Computed values

ε-Ag3Sn [Pmmn], (100) facet, 7.2 Å slab / DFT (PBEsol) / surface energy: 0.78 J/m2
CsKSnCl6 [F-43m], (110) facet, 11.2 Å slab / PET-OMAD-S (machine-learned potential) / surface energy: 0.06 J/m2